Within HSE06 on r2SCAN geometries, an O atom (bonded to 3 Ga; 3.57 Å from the defect) at an O vacancy holding one H (charge -1; as H on metal; the missing O was bonded to 1 Ga and 3 Zn; nearest metals Ga at 1.6 Å, Zn at 1.8 Å, Zn at 2.1 Å, Zn at 2.7 Å and Ga at 3.2 Å) in amorphous oxide of Ga and Zn in the atomic ratio 1:5 (remark: such values missed their lab check; a learned potential made the glass; metals trap two of the electrons, and in HSE06 such forms are almost never as stable as charge +1) is found to have a quadrupole coupling C_Q of ¹⁷O of 4.71 MHz.
Within LAK on r2SCAN geometries, an O atom (bonded to 1 In and 2 Ga; 2.94 Å from the defect) at interstitial H (charge -1; as H on metal; nearest metals In at 1.8 Å, In at 1.9 Å, Ga at 2.6 Å, Ga at 3.0 Å and Ga at 3.1 Å) in amorphous oxide of In and Ga in the atomic ratio 1:2 (remark: such values missed their lab check; a learned potential made the glass; usually not the lowest form at this charge; includes a lasting rearrangement of the glass) is found to have a quadrupole coupling C_Q of ¹⁷O of 5.26 MHz.
An O atom (bonded to 1 In and 3 Zn; 2.92 Å from the defect) at an O vacancy holding two H (charge 0; as two H on metals; the missing O was bonded to 2 In, 1 Ga and 1 Zn; nearest metals Zn at 2.1 Å, In at 2.2 Å, Ga at 2.3 Å, In at 2.4 Å and In at 3.3 Å) in amorphous In-Ga-Zn oxide (In:Ga:Zn = 1:2:1) was studied in LAK on r2SCAN geometries (remark: such values missed their lab check; a learned potential made the glass), where its quadrupole coupling C_Q of ¹⁷O equals -1.75 MHz.
An O atom (neighbours Ga at 1.84 Å (which has 4 O), Zn at 1.99 Å (4 O), In at 2.11 Å (6 O); 2.58 Å from the defect) at an O vacancy (charge 0; the missing O was bonded to 2 Ga and 1 Zn; nearest metals Ga at 1.5 Å, Ga at 1.6 Å, Zn at 2.2 Å, Zn at 3.6 Å and Zn at 3.6 Å) in In-Ga-Zn oxide (amorphous, 1:4:1 metal atomic ratio) was studied in LAK on r2SCAN geometries (remark: such values missed their lab check; a learned potential made the glass), where its quadrupole coupling C_Q of ¹⁷O equals 4.57 MHz and its field-gradient asymmetry η equals 0.89.
An O atom (bonded to 2 In and 2 Zn; to 3 In and 1 Zn without the defect; 2.03 Å from the defect) at an O vacancy (charge +2; the missing O was bonded to 1 In and 3 Zn; nearest metals Zn at 1.9 Å, Zn at 2.1 Å, In at 2.5 Å, Zn at 2.6 Å and Zn at 3.1 Å) in In-Ga-Zn oxide (amorphous, 2:1:3 metal atomic ratio) was studied in r2SCAN (remark: such values missed their lab check; a learned potential made the glass; the sign means little, as η is near 1), where its quadrupole coupling C_Q of ¹⁷O equals -2.03 MHz and its field-gradient asymmetry η equals 0.96.
Within LAK on r2SCAN geometries, an O atom (bonded to 3 In; 2.53 Å from the defect) at an O vacancy (charge +2; the missing O was bonded to 2 In and 2 Zn; nearest metals Zn at 2.1 Å, Zn at 2.2 Å, In at 2.3 Å, In at 2.8 Å and In at 3.3 Å) in amorphous oxide of In and Zn in the atomic ratio 1:1 (remark: such values missed their lab check; a learned potential made the glass) is found to have a quadrupole coupling C_Q of ¹⁷O of 3.78 MHz.
An O atom (bonded to 1 In, 1 Ga and 2 Zn; 2.71 Å from the defect) at interstitial H (charge +1; as a hydroxyl; nearest metals Zn at 2.2 Å, In at 2.4 Å, In at 2.6 Å, Ga at 2.6 Å and In at 2.9 Å) in In-Ga-Zn oxide (amorphous, 3:1:1 metal atomic ratio) was studied in r2SCAN (remark: such values missed their lab check; a learned potential made the glass), where its quadrupole coupling C_Q of ¹⁷O equals 2.06 MHz and its field-gradient asymmetry η equals 0.35.
Within HSE06 on r2SCAN geometries, an O atom (bonded to 3 In at 2.03 to 2.09 Å) in amorphous In-Zn oxide (In:Zn = 5:1) (defect-free, quenched sample 7) (remark: such values missed their lab check; a learned potential made the glass) is found to have a quadrupole coupling C_Q of ¹⁷O of 5.51 MHz.
An O atom (bonded to 3 In and 1 Zn; 2.76 Å from the defect) at an O vacancy holding two H (charge +2; as one H on metal and a hydroxyl; the missing O was bonded to 3 In; nearest metals In at 2.1 Å, In at 2.1 Å, In at 2.2 Å, In at 3.0 Å and In at 3.5 Å) in In-Ga-Zn oxide (amorphous, 4:1:1 metal atomic ratio) was studied in r2SCAN (remark: such values missed their lab check; a learned potential made the glass; the structure isn't a minimum in HSE06), where its quadrupole coupling C_Q of ¹⁷O equals -0.90 MHz and its field-gradient asymmetry η equals 0.55.
Within r2SCAN, an O atom (bonded to 3 In and 1 Zn; 3.70 Å from the defect) at an O vacancy (charge 0; the missing O was bonded to 2 In and 2 Zn; nearest metals In at 1.5 Å, In at 2.0 Å, Zn at 2.5 Å, Zn at 2.9 Å and Zn at 3.0 Å) in amorphous oxide of In and Zn in the atomic ratio 1:3 (remark: such values missed their lab check; a learned potential made the glass; includes a lasting rearrangement of the glass) is found to have a quadrupole coupling C_Q of ¹⁷O of 4.19 MHz and a field-gradient asymmetry η of 0.25.
Within LAK on r2SCAN geometries, an O atom (bonded to 4 Zn; 3.81 Å from the defect) at interstitial H (charge -1; as a hydroxyl; nearest metals Zn at 2.3 Å, Zn at 2.6 Å, In at 2.7 Å, In at 2.9 Å and In at 2.9 Å) in In-Ga-Zn oxide (amorphous, 5:1:6 metal atomic ratio) (remark: such values missed their lab check; a learned potential made the glass; it may ionize in a larger cell; metals trap two of the electrons, and in HSE06 such forms are almost never as stable as charge +1; includes a lasting rearrangement of the glass) is found to have a quadrupole coupling C_Q of ¹⁷O of -1.91 MHz.
Within LAK on r2SCAN geometries, an O atom (bonded to 2 Ga and 1 Zn; 2.14 Å from the defect) at interstitial H (charge -1; as a hydroxyl; nearest metals Zn at 2.4 Å, Zn at 2.5 Å, In at 2.6 Å, Ga at 2.9 Å and Ga at 3.3 Å) in In-Ga-Zn oxide (amorphous, 2:3:1 metal atomic ratio) (remark: such values missed their lab check; a learned potential made the glass; metals trap two of the electrons, and in HSE06 such forms are almost never as stable as charge +1; includes a lasting rearrangement of the glass) is found to have a quadrupole coupling C_Q of ¹⁷O of 4.62 MHz.